Calculated properties

Li4BaAl (#166), element: Ba; PBEsol, harmonic; root-mean-square displacement of Ba along one axis at 298 K by PBEsol 0.179 Å